## monoclinic HfO$_{2}$, defect pair of a Si dopant on a Hf site and a Si dopant on a Hf site, charge 0, C1 symmetry, local vibrational mode: the highest of 2, mainly a stretch of O-Si
HSE06 at r²SCAN's lattice results
remark: its lab check passed, but had no case like this
ω$_{harm}$: 938 cm-1

## beta-Si3N4 [P63/m], B on Si's site next to Ti on Si's site, charge -1, Cs symmetry, local vibrational mode: the 2nd highest of 3, in a phonon gap
PBEsol at r²SCAN's lattice results
remark: its lab check passed, but had no case like this
ω$_{harm}$: 821 cm-1

## hydroxylated α-Al$_{2}$O$_{3}$(0001) with a bridging OH density of 15.3 nm⁻², band of the rock of CH3 bonded to Si (the 2nd highest in wavenumber of 3 such; 2 modes per cell) at the reacting site after the step O-H* + SiMe3(NMe2) → O-SiMe3* + HNMe2, cell area 1.4 nm²
rev-vdW-DF2 results
remark: such values missed their lab check in r2SCAN+rVV10; the product may have lower forms
intensity-weighted average harmonic wavenumber: 740 cm-1

## low quartz (SiO$_{2}$), defect pair of a B dopant on a Si site and a P dopant on a Si site, charge 0, C1 symmetry, local vibrational mode: the 3rd highest of 6, mainly a stretch of O-P
HSE06 at r²SCAN's lattice results
remark: its lab check passed, but had no case like this
ω$_{harm}$: 1321 cm-1

## otherwise hydrogen-covered silicon (110) face, band of the bend of SiH bonded to three Si (4 modes per cell) at the reacting site before the step GeH3* → GeH* + H2(g) (at two bonded surface atoms (Si-GeH3 and Si-H)), cell area 1.3 nm²
rev-vdW-DF2 results
intensity-weighted average harmonic wavenumber: 611 cm-1

## 4H-SiC [P63mc], vanadium (V, which isn't a vacancy) on Si's site next to interstitial H, 4H polytype, charge 0, Cs symmetry, local vibrational mode: the highest of 3, mainly a stretch of C-H
HSE06 at r²SCAN's lattice results
remark: rough, as the stretch pulls hard on its neighbours
ω$_{harm}$: 2868 cm-1